InAlP2 [I-42d], substitutional vanadium on the indium site | r2SCAN with HSE06 band edges | transition level above valence band (+1/0) 0.28 eV | transition level below conduction band (+1/0) 2.08 eV | transition level above valence band (0/-1) 1.91 eV | transition level below conduction band (0/-1) 0.45 eV